DFT results

* HfBr2I2 (P2/c), neutral Br vacancy, 30-atom cell: PBEsol total spin magnetic moment of the cell 1 μB, maximum atom-resolved spin moment 0.547 μB
* TiZrHf2O8 (C2/m), neutral Zr-on-Hf antisite, 36-atom cell, from the pure elements: PBEsol (remark: doubtful) formation energy 0.43 eV
* Al5Ni (110) (P4/mmm), 9.9 Å film: LDA work function Φ 4.51 eV
* Ga2ZnCuLa (100) (I-4m2), 8.5 Å film: HSE06 calculated bandgap energy 0.00 eV
* VTaNa2Se4 (P-6m2): HSE06 calculated ε(lowest unoccupied) − ε(highest occupied) 0.000 eV
* Al6Ru (Cmcm), Mg dopant on a Ru site, 1 in 4: SOGGA11 electronic density of states near the Fermi level (within about 0.4 eV) 0.377 states/eV per atom
* Ba2MgSi2O7 (P-421m): rigid-ion Morse (force field) V/N 15.7 Å^3/atom
* Sc4Y (I4/mmm), neutral Sc-site vacancy (next to 12 Sc), 25-atom cell: r2SCAN average displacement of first-nearest-neighbor atoms away from the defect site 0.013 angstrom, greatest distance moved by any host atom 0.126 angstrom